Task: estimate the r²SCAN on HSE06 geometries result for the ($\mathrm{F_{O}}$ + $\mathrm{C_{O}}$) complex in baddeleyite (zirconia) (charge 0, spin 1/2, on the O site with 4 Zr at a mean 2.21 Å and the O site with 3 Zr at a mean 2.09 Å, about C1 symmetry, nucleus: Zr with 6 O at 2.08 to 2.26 Å and 1 C at 2.27 Å, 2.27 Å from the atom with the most spin) (remark: this charge is never the stable one).
Answer: quadrupole interaction constant eQV_zz/h for zirconium-91 -22.7 MHz and net spin within the atom's Voronoi cell 0.030 electrons